DFT results

Calculations on TaVMn2Fe2Ge2 (P-4m2, tetragonal) with r2SCAN + spin-orbit coupling yield an orbital moments (spins along [110], Mn) of 0.031 μB and an orbital moments (spins along [110], Fe) of 0.086 μB. With r2SCAN + spin-orbit coupling, we obtain for MnSn2SbO8 (Cmmm, orthorhombic) an orbital moments (spins along c, Mn) of -0.016 μB. With r2SCAN + spin-orbit coupling, we obtain for Fe2Pd3Pt2 (C2/m, monoclinic) an orbital moments (spins along b, Fe) of 0.071 μB, an orbital moments (spins along b, Pt) of 0.125 μB, an orbital moments (spins along [0.44 0 1], Fe) of 0.062 μB and an orbital moments (spins along [0.44 0 1], Pt) of 0.115 μB. Calculations on MnFe6Ge (P-6m2, hexagonal) with r2SCAN + spin-orbit coupling yield an orbital moments (spins along c, Mn) of 0.010 μB and an orbital moments (spins along a, Mn) of 0.011 μB. With r2SCAN + spin-orbit coupling, we obtain for KFeIrO6 (C2, monoclinic) an orbital moments (spins along [104], Fe) of -0.010 μB, an orbital moments (spins along [104], Ir) of -0.076 μB, an orbital moments (spins along b, Fe) of 0.001 μB and an orbital moments (spins along b, Ir) of -0.063 μB. Calculations on CrCoAs2 (Pmn21, orthorhombic) with r2SCAN + spin-orbit coupling yield an orbital moments (spins along a, Cr) of -0.005 μB, an orbital moments (spins along a, Co) of 0.046 μB and an orbital moments (spins along c, Cr) of -0.004 μB. With r2SCAN + spin-orbit coupling, we obtain for 2H-CrSe2 an orbital moments (spins along c, Cr) of 0.001 μB, an orbital moments (spins along c, Se) of 0.005 μB, an orbital moments (spins along a, Cr) of 0.013 μB and an orbital moments (spins along a, Se) of 0.005 μB. With r2SCAN + spin-orbit coupling, we obtain for CrNi9In2 (P4/mmm, tetragonal) an orbital moments (spins along c, Cr) of 0.009 μB and an orbital moments (spins along [110], Cr) of 0.001 μB.